First-principles data

Formula  Space group  Case  Theory  Remark  Result
4H-SiC  -  Pd_Si center, 4H polytype, charge -2, spin 1, on the hexagonal site of Si, about C3v symmetry, nucleus: C with 3 Si at 1.80 Å and 1 Pd at 2.14 Å, 2.14 Å from the atom with the most spin  r2SCAN on HSE06 geometries  the ground state is unsure; in a test radical the isotropic part was over 25% off the all-electron value  isotropic ¹³C hyperfine coupling a -1.79 MHz; axial ¹³C hyperfine coupling b (A∥ = a + 2b) -0.41 MHz
C  #227  In_C center, charge 0, spin 1/2, about C3v symmetry, nucleus: C with 4 C at 1.49 to 1.56 Å, 1.49 Å from the atom with the most spin, mean of 3 alike  PBEsol on HSE06 geometries  -  isotropic ¹³C hyperfine coupling a -10.9 MHz; axial ¹³C hyperfine coupling b (A∥ = a + 2b) 2.38 MHz; net spin on the atom (in its Voronoi cell) 0.013 electrons